{"compound": "Pt2Te3 (platinum telluride)", "space_group": "#166", "system": "Cd-for-Pt substitution (CdPt) (next to 3 Pt and 3 Te), 1 in every 16 substituted", "method": "r2SCAN+D3(BJ)", "density of states within about 0.4 eV of the Fermi energy [states/eV per atom]": 0.322}
{"compound": "Ca2Ga7Ge (calcium gallium germanide)", "space_group": "#115", "system": "neutral Ga interstitial (Ga_i), simulation box of 30 atoms", "method": "r2SCAN+D3(BJ)", "density of states within about 0.4 eV of the Fermi energy [states/eV per atom]": 0.287}
{"compound": "Si11C", "space_group": "#115", "system": "Ge-for-Si substitution (GeSi) (site 4 of 6), 1 in every 44 substituted", "method": "GGA-PBEsol", "density of states within about 0.4 eV of the Fermi energy [states/eV per atom]": 0.078}
{"compound": "TiMoAl4", "space_group": "I-4m2", "system": "V substituting for Mo, 1 in 4", "method": "GGA-PBEsol", "density of states within about 0.4 eV of the Fermi energy [states/eV per atom]": 0.640}
{"compound": "Zr-Au-In compound ZrAuIn", "space_group": "#186", "method": "r2SCAN meta-GGA", "density of states within about 0.4 eV of the Fermi energy [states/eV per atom]": 0.297}
{"compound": "YNb2Pd9", "space_group": "P4/mmm", "system": "neutral Nb-on-Pd antisite (site 3 of 4), 24-atom cell", "method": "TM", "density of states within about 0.4 eV of the Fermi energy [states/eV per atom]": 0.527}
{"compound": "ordered Zr0.75Ti0.25Se0.25Te1.75", "space_group": "#156", "system": "I-for-Te substitution (ITe) (site 6 of 7), 1 in every 21 substituted", "method": "HSE06+D3(BJ)", "density of states within about 0.4 eV of the Fermi energy [states/eV per atom]": 0.302}
{"compound": "V-Mo-Mn compound V2MoMn", "space_group": "#123", "method": "SOGGA", "density of states within about 0.4 eV of the Fermi energy [states/eV per atom]": 0.637}
{"compound": "Ta2Ru3Co3", "space_group": "P-4m2", "system": "Zr substituting for Ta (next to 8 Co and 4 Ru), 1 in 8", "method": "HSE06 hybrid DFT", "density of states within about 0.4 eV of the Fermi energy [states/eV per atom]": 0.641}
{"compound": "NbS (niobium monosulfide)", "space_group": "#156", "system": "Co-for-Nb substitution (CoNb), 1 in every 18 substituted", "method": "BEEF-vdW", "density of states within about 0.4 eV of the Fermi energy [states/eV per atom]": 0.561}
{"compound": "Sc8P3S4O", "space_group": "#166", "method": "r2SCAN+SOC", "density of states within about 0.4 eV of the Fermi energy [states/eV per atom]": 0.395}
{"compound": "BaLaZn4", "space_group": "P6/mmm", "system": "Ca substituting for Ba, 11.1% Ca", "method": "r2SCAN meta-GGA", "density of states within about 0.4 eV of the Fermi energy [states/eV per atom]": 0.694}
{"compound": "Ca2AgCu4As3 (calcium silver copper arsenide)", "space_group": "#115", "system": "neutral vacant Ca site (VCa), simulation box of 30 atoms", "method": "AM05", "density of states within about 0.4 eV of the Fermi energy [states/eV per atom]": 0.302}
{"compound": "CeCr2CSi2", "space_group": "#123", "system": "neutral C-on-Si antisite (CSi), simulation box of 24 atoms", "method": "HSE06 hybrid DFT", "density of states within about 0.4 eV of the Fermi energy [states/eV per atom]": 0.570}
{"compound": "WRh3", "space_group": "C2/m", "method": "DFT-LDA", "density of states within about 0.4 eV of the Fermi energy [states/eV per atom]": 0.747}
{"compound": "W-Co-Cu-Al compound W4CoCuAl10", "space_group": "#47", "method": "GGA-PBEsol", "density of states within about 0.4 eV of the Fermi energy [states/eV per atom]": 0.357, "spin polarization around the Fermi energy [%]": -42.27, "isotropic shear modulus μ (Hill approximation) [GPa]": 103.1, "E_Hill [GPa]": 256.2, "highest spin magnetic moment among all atomic sites [μB]": 1.452, "Poisson's ratio νH in the Hill approximation": 0.243}